DFT results

When a dangling bond on a Ga atom bonded to three N, with F added, near the interface of Si3N4 on the polar orientations of GaN (0.6 Å inside GaN from interface 1, Si3N4/GaN on the (0001) Ga face) is calculated with DFT-r2SCAN (remark: one site in one model; a metastable level in HSE06; the glass itself may hold the carrier; a lower structure may be missing; the passivant also bonds to other atoms; involves a charge at which the stack's own anions bond to each other; the carrier is trapped on other atoms nearby; the same calculation in HSE06 missed its lab check), the ε(+2/0) − E_VBM, GaN is 0.12 eV.
We ran r2SCAN+rVV10 on the band of the antisymmetric C-H stretch of CH3 bonded to N (the higher in wavenumber of 2 such; 5 modes per cell) at the reacting site after the step O-H* + HfCp(NMe2)3 → O-Hf(NMe2)3* + CpH on α-cristobalite SiO2(101) slab bearing 4.9 single silanols (≡Si-OH) per square nanometer of surface (slab model with a cell area of 1.6 nm²) (remark: not checked against measurements; the product may have lower forms) and found that its infrared intensity I⊥ (per cell, field perpendicular to the surface plane) is 18 km/mol.
We ran ωB97M-V//r2SCAN+rVV10 on the ligand transfer O* + TiF4 → O-TiF3* + F*, which hands F to a top Ga atom (originally bonded to 3 O) on bare (010) face of beta-phase Ga2O3 (in-plane supercell area: 1.37 nm2) (remark: not checked against measurements; a higher saddle may lie on the way; the saddle may be that of another motion; the surface is metastable, as it has a lower form) and found that its intrinsic barrier from the adsorbed state is 0.02 eV, its transition-state energy relative to the separated reactants is -3.07 eV and its activation barrier in the reverse direction is 0.08 eV.
When a Mg substitutional on B in zincblende BP [F-43m, No. 216] (charge state -1) is calculated with HSE06 (partly with r2SCAN force constants) + T-matrix (remark: not checked against measurements), the f_res,min from the phonon scattering phase shifts, sharp or broad resonance is 4.3 THz.
When randomly distributed substitutional Pd on Ru sites in Ru [P6_3/mmc, No. 194] (N_defects/N_sites = 3.1/100) is calculated with DFT-PBEsol, the typical dNN(Pd–Pd) is 3.71 Å, the typical shortest Pd–Ru distance for each Pd atom is 2.65 Å and the typical dNN(Ru–Ru) is 2.61 Å.
When a wurtzite Al0.67Sc0.33N(0001) capacitor with short-circuited Pt(111) electrodes (8 cation planes thick, ordered alloy with zigzag chains of the rarer cation, fcc Pt strained to fit the film, abrupt single-domain model, with 1 N removed and 1 O added for each outermost cation at its top interface, polarized toward the top interface) is calculated with r2SCAN+rVV10 (remark: not checked against measurements; a band edge is near the Fermi level in r2SCAN+rVV10, so carriers may spill into the film), the Pz(film center)/Pz(bulk) is 88 %.
When B on Al's site next to Zr on Al's site in wurtzite AlN [P63mc] (charge 0, spin 1/2, about C1 symmetry, nucleus: Zr with 5 N at 2.08 to 2.77 Å, part of the defect and with the most spin) is calculated with PBEsol on HSE06 geometries (remark: hardly checked against measurements for such a metal; the orbital term is left out, and may be large; the isotropic part lacks core polarization), the Zr-91 spin-dipolar hyperfine constant A_dip (A∥ = A_iso + 2A_dip) is -14.3 MHz.
We ran ωB97M-V//ωB97X-D3(BJ) on the gas-phase reaction Al(CH3)3 + HOSiH2OSiH2OH → Al(OSiH2OSiH2OH)(CH3)2 + CH4 (path: direct proton transfer from the second OH; second reactant: a molecular model of a pair of neighbouring silanols; surface modeled: silica) and found that its Eckart-barrier tunneling enhancement factor at the highest saddle point at 100 °C is 1, its Eckart-barrier tunneling enhancement factor at the highest saddle point at 200 °C is 1, its Eckart-barrier tunneling enhancement factor at the highest saddle point at 300 °C is 1 and its Eckart-barrier tunneling enhancement factor at the highest saddle point at 400 °C is 1.
When SiHCl3 on Si-terminated TaSi2(10-12) with 6.5 I atoms per nm² preadsorbed (periodic surface cell of 1.53 square nanometres) is calculated with RPBE//rev-vdW-DF2 (remark: the same calculation in rev-vdW-DF2 missed its lab check on clean surfaces; the surface itself rearranges; an adsorbed state may be short-lived; the search may have missed a lower arrangement of the layer), the adsorption energy (negative values indicate binding) is 0.21 eV and the change in adsorption energy relative to the clean surface (positive = weaker binding) is -0.02 eV.
When CH3C(O)OOH + SiH3(OH) → CH3COOH + SiH2(OH)2 (in water) (1 M in pure H2O, no dissociation, no explicit solvent waters) is calculated with PBE0-D3(BJ)/SMD//B3LYP-D4 (remark: checked against only a few measurements), the reaction free energy at 25 °C is -436.2 kJ/mol.
We ran rev-vdW-DF2 on Si3H8* → SiH3SiH2SiH2* + H* on O-precovered, Si-terminated Mo3Si(110) (17.0 O/nm²) (periodic surface cell of 1.35 square nanometres) (remark: the layer has a lower arrangement that the search missed; the surface itself rearranges; counts from the reactant's rearranged layer; the top may be too high, as its layer is in a higher form than the reactant's; the search may have missed a lower arrangement of the layer; may include a further rebuilding of the surface; a lower path, on which other bonds change too, may exist) and found that its TS Si···H distance (bond cleavage) is 1.98 Å, its imaginary frequency of the transition state (magnitude, rigid slab) is 28 cm-1, its net Bader charge on the adsorbate in the activated complex is 0.03 e and its ZPE correction to the forward barrier is -0.08 eV.
When an N atom (bonded to 3 F, and to Hf of the surface) of intact adsorbed NF3 on fluorinated monoclinic HfO2(001) with 7.6 × 10¹⁴ bridging F atoms/cm² (surface coverage 0.95 nm⁻²) is calculated with r2SCAN ΔSCF on r2SCAN+rVV10 geometries (remark: not checked against measurements; one of several forms of this termination; the surface is metastable, as it has a lower form; at best metastable, as a reacted form is lower; less sure, as electrons probably drifted into a level that the hole pulls down), the nitrogen 1s core-electron binding energy shift (ΔCEBE) from N bonded to 3 F in gaseous NF3 is -0.61 eV and the final-state contribution to the N 1s core-level shift relative to N bonded to 3 F in gas-phase NF3 is -1.93 eV.
When oxygen vacancy (V_O) close to the interface between amorphous La2O3 and amorphous HfO2 (mixed Hf/La coordination (3 Hf, 1 La), 1.3 Å inside a-HfO2 from interface 1) is calculated with TASK (remark: one site in one model; shallow levels aren't counted; the defect moves or rebonds away from this site; a lower structure may be missing), the stable charge state at the a-La2O3 VBM is 2 e and the stable defect charge for the Fermi level at the bottom of the conduction band of amorphous La2O3 is -2 e.
When a vacant O site near the amorphous SiO2/monolayer MoS2 interface (within a-SiO2, 3.5 Å beyond interface 2, first shell of 2 Si) is calculated with HISS (remark: one site in one model; one charge is only metastable; includes a wider rearrangement of the stack; not converged with the cell's size; the same calculation in HSE06 missed its lab check), the trap level Et(+1/0) measured from EV of the MoS2 monolayer is -0.02 eV.
When the Pt–S complex (Pt_Si–S_Si) in diamond cubic Si [Fd-3m, No. 227] (charge -1, spin 1/2, about Cs symmetry, nucleus: Si with 1 S at 2.20 Å and 3 Si at 2.32 to 2.39 Å, 3.73 Å from the atom with the most spin, mean of 2 alike) is calculated with DFT-HSE06 (remark: this charge is never the stable one), the integrated spin magnetization in the atom's Voronoi volume is 0.011 electrons, the local s-channel spin population (PAW-sphere projection) is 0.001 electrons, the p-projected spin magnetization within the atom's PAW sphere is 0.003 electrons and the atomic d spin population ρd (PAW sphere) is 0.001 electrons.
We ran r2SCAN+rVV10 on the reaction GaCH3* → Ga* + CH3* (decomposition of an adsorbed fragment; the group's CH3 moves to a surface Ge atom that is two bonds from its site) bridging the two atoms of one dimer (Ge and Ge) on clean Ge(001)-(2×1) apart from the reaction site (2.56 nm² simulation cell) (remark: this method missed its lab check on barriers; the surface rearranged as it relaxed) and found that its ΔE‡ (from the start of the path) is 0.96 eV and its ΔE‡_rev is 1.56 eV.
When the reaction SiH3CH3* → CH3* + SiH3* on Co/Si-terminated CoSi(100) precovered with 3.2 Me-amd per nm² (1.56 nm² cell, Me-amd: N,N'-dimethylacetamidinate) is calculated with rev-vdW-DF2 (remark: not checked against measurements; it may split as it lands; the layer has a lower arrangement that the search missed), the energy of reaction with all species adsorbed separately is -0.08 eV.
When the reaction Si-C + CH3OH → Si-OCH3 + H-C of one molecule with one Si-C bond in organosilicate glass (SiCOH) with 25% of its bridges as Si-CH2-Si (Si32C16O48H32 model) (reaction product from one 1.86 Å bond picked for low TS energy, with 3 O and 1 C on the attacked Si and 2 H and 2 Si on the leaving C, whose other bonds made 110°, 110° and 112° with the reacting bond) is calculated with r2SCAN+rVV10 (remark: the glass is a bond-switching model), the Si(attacked)–C(leaving) distance is 3.50 Å, the d(Si–O) between the attacked atom and the O from the molecule is 1.61 Å, the interatomic distance between the reacting molecule's O and the migrating H is 2.25 Å and the C···H distance (leaving atom to transferred atom) is 1.08 Å.
We ran RPBE on rhenium at the coincidence-lattice interface of molybdenum (110) with the (0001) face of β-phase Si3N4 (one solute atom per 1.05 nm², with Si3N4 strained 3.6% and 1.5% to fit a 15:2 surface-cell match at 19.5° rotation) (remark: the same calculation in r2SCAN missed its lab check; an idealized interface, with no sites tried inside the Si3N4; the fracture surfaces are metastable; the parted face has a broken bond, near which the guest sits; includes a transfer of charge that parted faces wouldn't have) and found that its Δ(2γ_int) per solute atom in the Rice-Wang model, solute on the Si3N4 fracture surface (negative = embrittling) is 0.98 eV.
We ran r2SCAN+rVV10 on the reaction In-O + NH3 → In-NH2 + H-O of one molecule with one In-O bond in In2O3 in the amorphous state (one typical site: 2.24 Å bond, attacked In with 6 O neighbors, leaving O with 4 In neighbors, angles to the bond 99°, 100° and 103°) (remark: this method missed its lab check on reaction energies; a learned potential made the glass; other bonds change too; the search is unsure in glasses with a metal; the attacked bond doesn't fully break; includes a lasting rearrangement of the glass) and found that its ΔrG at 25 °C and gas partial pressures of 1 bar each is 2.27 eV, its ΔrG at 400 °C and gas partial pressures of 1 bar each is 2.95 eV and its ΔrG at 900 °C and gas partial pressures of 1 bar each is 3.82 eV.
When C on B's site next to N on B's site in h-BN [P63/mmc] (at the measured lattice, charge -1) is calculated with DFT-r2SCAN (remark: such values missed their lab check), the initial-state shift in N 1s core-electron binding energy (ΔCEBE) from its perfect-crystal value, for a single atom 3.5 Å from the defect center is -1.06 eV and the initial-state shift in N 1s core-electron binding energy (ΔCEBE) from its perfect-crystal value, for a single atom 4.0 Å from the defect center is -1.06 eV.
When an In atom (neighbours O at 2.08, 2.14, 2.20, 2.28 and 2.30 Å; H at 1.91 Å; nearest metal Zn at 2.99 Å; 1.91 Å from the defect) at interstitial H (charge -1; as H on metal; nearest metals In at 1.9 Å, In at 2.0 Å, Zn at 2.9 Å, In at 3.1 Å and In at 3.1 Å) in amorphous In-Zn-O with In:Zn = 2:1 is calculated with LAK on r2SCAN geometries (remark: such values missed their lab check, which had only other elements; a learned potential made the glass; usually not the lowest form at this charge), the C_Q(¹¹⁵In) is 220 MHz and the asymmetry ηQ of the quadrupole coupling tensor is 0.60.
When an O atom (neighbours Ga at 1.84 Å (which has 4 O), Ga at 1.88 Å (3 O), Zn at 1.94 Å (4 O); 2.94 Å from the defect) at an O vacancy (charge 0; the missing O was bonded to 3 Ga; nearest metals Ga at 1.4 Å, Ga at 1.9 Å, Ga at 2.7 Å, Zn at 3.2 Å and Ga at 3.5 Å) in amorphous Ga-Zn-O with Ga:Zn = 2:1 is calculated with LAK on r2SCAN geometries (remark: such values missed their lab check; a learned potential made the glass), the ¹⁷O quadrupole coupling constant (C_Q) is 4.40 MHz and the asymmetry ηQ of the quadrupole coupling tensor is 0.33.
When fluorinated m-ZrO2 (001) surface, bridging F density 7.5 nm⁻², following replacement of 3.7 O nm⁻² at 2 F per O (in-plane supercell area: 1.07 nm2) is calculated with r2SCAN+rVV10, the ⟨q_Bader⟩ before modification, surface Zr sites taking up 1 added F is 2.72 e, the mean atoms-in-molecules (AIM) Bader charge after the modification for surface Zr having 1 added F in its coordination shell is 2.77 e, the bond distance before modification, averaged over the intact back bonds to the F and O neighbors of surface Zr that goes on to bind 1 added F is 2.184 Å and the mean interatomic distance along the retained back-bonds between surface Zr bound to 1 newly introduced F and its F and O neighbours, following modification is 2.114 Å.